First-principles data

KNaCaSiS$_{4}$ (space group P2) by HSE06 → magnetic moment 0.00 μB per atom
YAl$_{7}$N$_{8}$ (space group Cm) by r2SCAN → magnetic moment 0.00 μB per atom
BaAcH$_{4}$ (space group P4/mmm) by r2SCAN (remark: the magnetic order is undecided) → magnetic moment 0.05 μB per atom
LiLu2Mg2AsS4 (space group C2/m) by r2SCAN → magnetic moment 0.00 μB per atom
Nb$_{7}$Bi (space group Im$\bar{3}$m) by r2SCAN → magnetic moment 0.00 μB per atom
MoSiP$_{3}$ (space group P$\bar{3}$m1) by rev-vdW-DF2 → magnetic moment 0.00 μB per atom
CaInGaO$_{4}$ (space group P2$_{1}$/c) by HSE06 → magnetic moment 0.00 μB per atom
LiTiO$_{2}$ (space group Pmmn) by r2SCAN → magnetic moment 0.00 μB per atom
Li$_{18}$BeCl$_{20}$ (space group P$\bar{4}$2m) by r2SCAN → magnetic moment 0.00 μB per atom
Pa$_{4}$TiMo (space group P6/mmm) by PBEsol → magnetic moment 0.00 μB per atom
Pr$_{2}$MgNiO$_{6}$ (space group P31c) by r2SCAN (remark: 4f moments left out) → magnetic moment 0.00 μB per atom
La$_{4}$Rh$_{6}$O$_{19}$ (space group I23) by r2SCAN (remark: the magnetic order is undecided) → magnetic moment 0.28 μB per atom